When antiperovskite Cr<sub>3</sub>GaN (space group Pm-3m, No. 221) is calculated with DFT-PBEsol, the theoretical density is 7.40 g/cm^3, the energy relative to competing phases is 14 meV per atom and the total DOS at the Fermi energy is 1.02 per eV per atom.
We ran DFT-r2SCAN on orthorhombic tantalum(V) oxide (space group Pnma, No. 62) and found that its theoretical density is 5.87 g/cm^3, its energy relative to competing phases is 68 meV per atom and its crystal binding energy relative to isolated atoms is 7.32 eV/atom. As measured, Ta2O5 (phase not stated) has a density of 8.2 g/cm³ (printed as specific gravity) and a cohesive energy of 7.16 eV per atom (atomization enthalpy at 298 K, from measured heats, thermochemical cycle).
We ran DFT-r2SCAN on monoclinic GeMgNa<sub>2</sub>O<sub>4</sub> (space group Pc, No. 7) and found that its theoretical density is 3.22 g/cm^3, its energy relative to competing phases is -6 meV per atom and its crystal binding energy relative to isolated atoms is 4.60 eV/atom.
We ran DFT-r2SCAN on SrZrN2 (space group R-3m) and found that its theoretical density is 5.89 g/cm^3, its energy relative to competing phases is -85 meV per atom and its crystal binding energy relative to isolated atoms is 5.82 eV/atom.